Calculated properties

When Sn diffusion by exchange with a vacancy in trimolybdenum silicide (Mo3Si) (Pm-3n) (on Mo's site, paired with a vacancy of Mo) is calculated with optB86b-vdW on r2SCAN geometries (remark: not checked against measurements), the solute–vacancy binding energy (positive = attractive) is 1.62 eV.
When Ga diffusion by exchange with a vacancy in molybdenum monocarbide (MoC) (P-6m2) (on Mo's site, paired with a vacancy of Mo) is calculated with optB86b-vdW on r2SCAN geometries (remark: not checked against measurements; the host rearranges differently round the pair and the lone vacancy), the solute–vacancy binding energy (positive = attractive) is 0.76 eV.
We ran DFT (r2SCAN) on Zn migration by the vacancy mechanism in Ni2Al3 (P-3m1) (on Ni's site, paired with a vacancy of Ni) (remark: not checked against measurements) and found that its solute–vacancy binding energy (positive = attractive) is 0.11 eV.
When Pd diffusion by exchange with a vacancy in ruthenium monosilicide (RuSi) (Pm-3m) (on Si's site, paired with a vacancy of Si) is calculated with RPBE on r2SCAN geometries (remark: not checked against measurements; may not be converged with the cell's size), the solute–vacancy binding energy (positive = attractive) is -0.11 eV.
When In migration by the vacancy mechanism in TiAlN2 (I41/amd) (an ordered alloy, on N's site, paired with a vacancy of N) is calculated with DFT (r2SCAN) (remark: not checked against measurements), the solute–vacancy binding energy (positive = attractive) is 1.85 eV.
We ran PBEsol on r2SCAN geometries on Ir diffusion by exchange with a vacancy in ditantalum carbide (Ta2C) (P-3m1) (on Ta's site, paired with a vacancy of Ta) (remark: not checked against measurements; the host rearranges differently round the pair and the lone vacancy) and found that its solute–vacancy binding energy (positive = attractive) is 0.76 eV.